formula; space group; system; functional; remark; defect formation enthalpy ΔHf [eV]
hexagonal Li3Sb; -; neutral Li-on-Sb antisite (Li_Sb), 24-atom cell, Sb-rich; MACE-MPA-0 (machine-learned potential); -; 4.3
Ge3C; P3m1, trigonal; neutral C vacancy defect (Vac_C) (site 1 of 2), 32-atom cell, C-rich; GGA-PBE; -; -0.6
zinc-blende GaP; -; neutral P-on-Ga antisite (P_Ga), 32-atom cell, Ga-rich; GGA-PBE; -; 3.5
Hg3Zn2CdS3Se3; P31m, trigonal; neutral S vacancy defect (Vac_S) (next to 1 Cd and 3 Hg), 36-atom cell, from the pure elements; r²SCAN; -; 1.8
Cs2CdPbF6; Fm-3m, cubic; neutral Cs vacancy defect (Vac_Cs), 40-atom cell, from the pure elements; LDA; -; 4.6
half-Heusler MnPtSb; -; neutral Mn vacancy defect (Vac_Mn), 24-atom cell, from the pure elements; PET-OMat-S (machine-learned potential); -; 0.8
LiH; R-3m, rhombohedral; neutral Li self-interstitial (Li_i), under -2.4% of biaxial strain in the (111) plane, 54-atom cell, H-rich; LDA; doubtful: it includes the strain energy of another functional's geometry; 3.7
LaTh3Zn2; Fmm2; neutral La vacancy, 24-atom cell, from the pure elements; r²SCAN; -; 2.5
Ga4AlAs5; Cm; neutral As vacancy (site 5 of 5), 30-atom cell, from the pure elements; LDA; doubtful: it includes the strain energy of another functional's geometry; 3.9
SnGeSi2O8; Immm, orthorhombic; neutral O vacancy defect (Vac_O) (next to 2 Si), 36-atom cell, from the pure elements; GGA-PBEsol; -; 3.9
ordered Mg0.75Zn0.25O; Pm-3m, cubic; neutral Mg vacancy defect (Vac_Mg), 32-atom cell, from the pure elements; GGA-PBEsol; -; 7.6
ScBiSSeTe; -; neutral Te-on-S antisite (Te_S) (next to 2 Bi and 4 Sc) in a sheet, 20-atom cell, from the pure elements; PET-OMAD-S (machine-learned potential); -; 1.1
δ-HAlO2; Pmn21, orthorhombic; neutral O vacancy defect (Vac_O) (site 2 of 2), 32-atom cell, from the pure elements; SevenNet-l3i5 (machine-learned potential); -; 4.5
In4PAs2Sb; R3m; neutral P-on-Sb antisite, 32-atom cell, from the pure elements; rSCAN; doubtful: it includes the strain energy of another functional's geometry; -0.5
Ti4C3N; R-3m, rhombohedral; neutral N vacancy defect (Vac_N), 32-atom cell, from the pure elements; PET-MAD-S 1.6 (machine-learned potential); -; 3.0
InAlO3; C2/m, monoclinic; neutral Al-on-In antisite (Al_In), 30-atom cell, from the pure elements; GGA-PBEsol; doubtful: it includes the strain energy of another functional's geometry; -2.7
wurtzite GaAs; -; neutral Ga self-interstitial (Ga_i), 36-atom cell, As-rich; rSCAN; doubtful: it includes the strain energy of another functional's geometry; 3.7
Zn2SSe; P3m1; neutral Zn vacancy (next to 1 S and 3 Se), under -3% of biaxial strain in the (0001) plane, 36-atom cell, from the pure elements; SevenNet-l3i5 (machine-learned potential); -; 2.6
In6PtGe2O9; Fm-3m, cubic; neutral O vacancy defect (Vac_O) (14-fold site), 36-atom cell, from the pure elements; optB88-vdW; doubtful: it includes the strain energy of another functional's geometry; 4.3
ordered Sc0.6In0.4N; C2/m, monoclinic; neutral Sc-on-In antisite (Sc_In), 30-atom cell, from the pure elements; GGA-PBE; -; -4.5
WMo3Se5Te3; P3m1; neutral H interstitial, 36-atom cell, from the pure elements; SevenNet-0 (machine-learned potential); doubtful: it includes the strain energy of another functional's geometry; 0.6
Mo2SSe2Te; P3m1, trigonal; neutral Se-on-Te antisite (Se_Te), 24-atom cell, from the pure elements; MACE-MPA-0+D3(BJ) (machine-learned potential); -; -0.8
ScGaAl2N4; Pm, monoclinic; neutral N vacancy defect (Vac_N) (next to 1 Al, 1 Ga and 2 Sc), under +3% of biaxial strain in the (010) plane ({11-20} on the underlying hexagonal axes), 32-atom cell, from the pure elements; GGA-PBE; doubtful: it includes the strain energy of another functional's geometry; 3.3
Cd5ZnS6; P3m1, trigonal; neutral S vacancy defect (Vac_S) (site 4 of 6), 48-atom cell, from the pure elements; r²SCAN; -; 3.4